DFT results

Within r²SCAN+U, Co3AlO6 (C2/m) is found to have a magnetic polarization J of 0.72 T and a P(E_F) of -100 %. La2OSe2 (Cmc21) was studied in r²SCAN+rVV10 shifted to the HSE06 gap, where its n_a(589 nm) equals 2.64, its refractive index n_b at 589 nm equals 2.61 and its refractive index at 589 nm for light polarized along c equals 2.64. Within DFT-r2SCAN, MgAg4Zn2Ga2 (C2/m) is found to have a hyperbolic spectral bandwidth Δ(ħω) of 0.00 eV and an average imaginary part of the interband relative permittivity (800–2500 nm) of 57. Within DFT-r2SCAN, BaPb3 (R-3m) is found to have a G of 16.5 GPa, a Young's modulus of elasticity of 42.4 GPa, a Poisson ratio of 0.28, a ρ of 9.20 g/cc, a bulk modulus B of 32.2 GPa and an elastic anisotropy index Aᵁ of 0.04. In the lab, it shows a density of 9.62 g/cm³ (Mg3In type, single crystal, X-ray density, single-crystal X-ray diffraction). Within DFT-r2SCAN, Ba8PtAg2In (P2/m) is found to have a plasma frequency ω_p of 1.73 eV, a root-mean-square Fermi velocity of 2.51 ×10⁵ m/s, a ρ·λ of 44.1 ×10⁻¹⁶ Ω m², a lowest Drude plasma frequency of 1.63 eV, a maximum Drude plasma frequency of 1.86 eV and a product of resistivity and electron mean free path along the most favourable axis of 39.5 ×10⁻¹⁶ Ω m². Within DFT-r2SCAN, LaPd2Zn5 (Immm) is found to have a number of 5d electrons per lanthanum atom in filled states of 2.5, a barycentre of the filled part of the La 5d band referenced to the Fermi energy of -2.16 eV, a number of 4f electrons per lanthanum atom in filled states of 0.2, a barycentre of the filled part of the La 4f band referenced to the Fermi energy of -1.78 eV, a number of 4d electrons per palladium atom in filled states of 9.5 and a barycentre of the filled part of the Pd 4d band referenced to the Fermi energy of -3.41 eV. Within r²SCAN+rVV10, Ga2AmCl8 (P2/c) is found to have a principal EFG component V_zz at the Ga site of -1.76 ×10²¹ V/m², a quadrupole asymmetry parameter for gallium of 0.44, a magnitude of the Ga quadrupole coupling constant of 7.29 MHz and a highest Ga NQR frequency of 3.76 MHz. PdAg2Zn6 (P-62m) was studied in DFT-r2SCAN, where its orbital-resolved DOS at E_F for Pd 4d (eV⁻¹ per Pd atom) equals 0.29, its orbital-resolved DOS at E_F for Ag 4d (eV⁻¹ per Ag atom) equals 0.048 and its orbital-resolved DOS at E_F for Zn 3d (eV⁻¹ per Zn atom) equals 0.007.